Computed values

With LC-ωPBE-D3(BJ)/SMD//B3LYP-D4, we obtain for Si(OH)<sub>2</sub>F-OSiH<sub>3</sub> + NH<sub>4</sub>⁺/F⁻ (aqueous Si–O cleavage, SiO<sub>2</sub> cluster model) (3 further explicit waters, etchant at 1 mol/L, its parts already together, associative path) (remark: this method missed its lab check) a Gibbs energy of the reactant complex relative to the separated reactants (25 °C) of 6.9 kJ/mol, a Gibbs energy of the first transition state relative to the separated reactants (Si-F forms, 25 °C) of 30.2 kJ/mol, a Gibbs energy of the intermediate relative to the separated reactants (adduct, 25 °C) of 9.5 kJ/mol, a Gibbs energy of the second transition state relative to the separated reactants (Si-O breaks, 25 °C) of 71.9 kJ/mol and a Gibbs energy of the product complex relative to the separated reactants (25 °C) of 24.8 kJ/mol. With LC-ωPBE-D3(BJ)/SMD//B3LYP-D4, we obtain for Hf–N bond cleavage in Hf(OH)<sub>3</sub>-NH<sub>2</sub> (a cluster model of an oxidized hafnium nitride surface) by OH⁻ in aqueous solution (3 further explicit waters, etchant at 1 mol/L, hydrolysis) (remark: this method missed its lab check; includes the metal's uptake of water; the metal may hold too few waters) a Gibbs energy of the reactant complex relative to the separated reactants (25 °C) of -152.5 kJ/mol, a Gibbs energy of the transition state relative to the separated reactants (Hf-N breaks, 25 °C) of -103.0 kJ/mol and a Gibbs energy of the product complex relative to the separated reactants (25 °C) of -136.7 kJ/mol.